Formula  Case  Theory  HOMO level, with the atom-side vacuum level as zero [eV]  Lowest unoccupied eigenvalue aligned to the electrostatic vacuum potential on the atom's side [eV]
one Ag atom on free-standing monolayer 1H-MoS2 with one S vacancy in the upper face, at 2% biaxial tension  where it lands from above, in a periodic sheet of 80 atoms  r2SCAN+rVV10  -5.21  -4.87